{"formula": "CaFeO4", "sg": "I-4", "case": "on the lattice of CaRuO4", "xc": "HSE06", "remark": "without LO-TO splitting", "highest zone-center phonon [cm⁻¹]": 866}
{"formula": "Hf2Si", "sg": "I4/mcm", "case": "-2% uniaxial strain along [110]", "xc": "AM05", "calculated band gap [eV]": 0.00}
{"formula": "BeGaAlSe4", "sg": "I-4, No. 82", "xc": "PET-OMAD-S (machine-learned potential)", "formation energy [eV per atom]": -0.72}
{"formula": "YPdRhGe2", "sg": "I-4m2, No. 119", "xc": "HSE06", "formation energy [eV per atom]": -0.98}
{"formula": "Mg2CuGa3", "sg": "Pmm2, No. 25", "xc": "PET-OMat-S (machine-learned potential)", "volume [Å³ per atom]": 17.6}
{"formula": "Ga2B2N3Sb", "sg": "R3m, No. 160", "xc": "HSE06", "density of states within about 0.2 eV of the Fermi level [states/eV per atom]": 0.087}
{"formula": "InGeTe2", "sg": "R-3m, No. 166", "case": "(0001)-plane biaxial strain: +1.5%", "xc": "PBEsol", "density of states within about 0.2 eV of the Fermi level [states/eV per atom]": 0.425, "mean Fermi velocity [10⁵ m/s]": 7.543, "Drude plasma energy (mean over directions) [eV]": 5.426, "Drude plasma energy (in the basal plane) [eV]": 5.254, "Drude plasma energy (along c) [eV]": 5.754, "resistivity times mean free path, ρλ (mean over directions) [10⁻¹⁶ Ω m²]": 14.69}
{"formula": "SrCo2Pb2", "sg": "I4/mmm, No. 139", "xc": "PBEsol", "calculated band gap [eV]": 0.00}
{"formula": "Cd2MgSTe2", "sg": "P3m1, No. 156", "xc": "PBEsol", "volume [Å³ per atom]": 30.5}
{"formula": "ordered W0.5Mo0.5Rh", "sg": "Pmm2, No. 25", "xc": "PBEsol", "bulk modulus [GPa]": 308}
{"formula": "CuGe4S2Se3", "sg": "R3m, No. 160", "xc": "PBEsol", "formation energy [eV per atom]": -0.21}
{"formula": "RuCu2Al2", "sg": "P3m1, No. 156", "xc": "r²SCAN", "density [g/cm³]": 6.529, "mean distance to the nearest neighbour [Å]": 2.461, "lattice constant a [Å]": 3.999, "lattice constant c [Å]": 5.181, "mean distance from the Ru site to its 11 nearest neighbours [Å]": 2.604}
{"formula": "CaCdAsCl", "sg": "R-3m, No. 166", "case": "in the CaZnAsCl lattice", "xc": "rVV10", "remark": "without LO-TO splitting", "highest zone-center phonon [cm⁻¹]": 264}
{"formula": "ordered Ga0.75Al0.25Sb", "sg": "P-43m, No. 215", "case": "P = 8 GPa", "xc": "PET-OMAD-S (machine-learned potential)", "mean lattice thermal conductivity at 300 K [W/(m K)]": 12.33, "mean lattice thermal conductivity at 300 K with a single isotope of each element [W/(m K)]": 12.46}
{"formula": "Na2SnAs2", "sg": "P-3m1, No. 164", "xc": "PBEsol", "lowest optical phonon at the zone centre (negative if imaginary) [cm⁻¹]": 90.69}
{"formula": "ordered Hf0.75Zr0.25Se1.5Te0.5", "sg": "P2/m, No. 10", "xc": "HSE06+D3(BJ)", "formation energy [eV per atom]": -1.39}